First-principles data

r²SCAN run on Mg3MoN4(100) surface (P-1) finished: γ_surf = 1.05 J m⁻²